First-principles data

* beta-Si3N4 (space group P6_3/m, no. 176), Rh_i, minimum-energy configuration at every charge state: HSE (remark: the supercell may bias an open shell's anisotropy; not checked against measurements) lowest eigenvalue of the elastic dipole tensor in charge state 0 (positive for lattice expansion) 0.9 eV, middle principal value of the elastic dipole tensor P_ij at q = 0 (positive = expands the crystal) 6.4 eV, largest eigenvalue of the defect force-dipole tensor at charge 0 (positive when the defect expands the lattice) 7.3 eV
* the reaction Ir(C2H4)2(Cp)* → Ir(C2H4)2* + (Cp)* on Ir(211): rev-vdW-DF2 (remark: this method missed its lab check; it probably has a faster way to split; DFT didn't follow the whole path) activation barrier relative to the adsorbed reactant 0.55 eV, apparent activation energy relative to the gas-phase reactant -3.12 eV
* (101) twin boundary in m-ZrO2: HSE (remark: not checked against measurements; a lower structure may exist) separation energy 2.61 J/m^2
* product complex of the gas-phase ligand exchange Rh(acac)3 + AlH3 → RhH(acac)2 + AlH2(acac), singlet; acac: acetylacetonate: ωB97M-V//ωB97X-D3(BJ) (remark: not checked against measurements) enthalpy minus the summed enthalpies of the isolated reactants, all at 298 K -234.7 kJ/mol